Calculated properties

At the LAK on r2SCAN geometries level, an O atom (bonded to 2 In and 2 Ga; 3.10 Å from the defect) at an O vacancy holding one H (charge +1; as H on metal; the missing O was bonded to 2 In and 1 Ga; nearest metals Ga at 1.9 Å, In at 2.7 Å, Ga at 3.0 Å, Ga at 3.2 Å and In at 3.2 Å) in amorphous In-Ga oxide (In:Ga = 1:2) (remark: such values missed their lab check; a learned potential made the glass) shows a C_Q (e²qQ/h) of ¹⁷O of 2.84 MHz. According to DD-PBE0, the fluorine-on-oxygen substitutional defect in amorphous indium-gallium-zinc oxide (In:Ga:Zn molar ratio of 1:1:2) (mean over sites, Fermi level at the conduction band minimum, against ½F2 and ½O2) (remark: a learned potential made the glass; not checked against measurements) has a defect formation energy E^f[X^q] for q = +1 of -0.28 eV. According to PBEsol, HfO2 with the monoclinic P21/c structure, Eu acceptors on 12.5% of the cation sublattice, O-site vacancies (3.12%) providing charge compensation (relaxed lattice parameters and positions (zero stress), one Hf28Eu4O62 SQS, no configurational averaging) (remark: not checked against measurements) has a ΔE vs. Pca2_1 of -29.3 meV per formula unit. At the PBE0-D3(BJ)//ωB97X-D3(BJ) level, the gas-phase protolysis Sc(MeCp)3 + CH3OH → Sc(CH3O)(MeCp)2 + MeCpH (MeCpH: 1-methylcyclopentadiene) (remark: the same calculation in ωB97M-V missed its lab check on transition metals' reaction enthalpies) shows an enthalpy of reaction at 298 K of -46.6 kJ/mol. According to rev-vdW-DF2//r2SCAN+rVV10, the reaction N-H* + TiI4 → N-TiI3* + HI (first ligand exchange) on TiN(111), with a full layer of NH in the places of the next N (0.93 nm² cell) (remark: not checked against measurements) has a reaction energy from separated reactants to separated products of -0.42 eV and an E(separated products, best site found) − E(separated reactants) of -1.10 eV. At the r²SCAN level, bismuth incorporated on the lanthanum sublattice (Bi_La) in hexagonal La2O3 (spin magnetic moments of 0 and 1 μB in charge states 0 and -1, respectively, metastable in charge state 0) (remark: one charge is never the lowest (negative U)) shows a generalized coordinate change ΔQ, charge states 0/-1 of 4.86 amu^½ Å and a largest atom displacement on changing charge state, 0/-1 of 0.28 Å. At the r²SCAN level, an O vacancy with added H near the interface of HfO2 on Ge(001) (0.4 Å into the amorphous HfO2 from interface 1, the upper (001) face of Ge against HfO2) (remark: one site in one model; shallow levels aren't counted; the passivant doesn't stay bonded at the defect; includes a wider rearrangement of the stack) shows a stable charge state at the Ge VBM of 3 e and a q at EF = E_CBM of Ge of 1 e. At the TASK on r2SCAN geometries level, SiGe (F-43m) with Pb on 1.56% of the Si sites (3.7×10²⁰ cm⁻³) (ordered alloy, periodic array of neutral dopants, at the undoped r2SCAN lattice, no spin-orbit coupling) (remark: not checked against measurements) shows a change in VBM energy due to doping, with the host atom cores as reference of 0.037 eV, a valence-band-edge spectral weight after doping of 97 %, a Pb character at the top of the valence band of 2.3 %, a doping-induced conduction band edge shift (aligned at the host cores) of -0.004 eV, a CBM spectral weight of 96 % and a Pb-projected weight of the conduction-band edge of 1.0 %.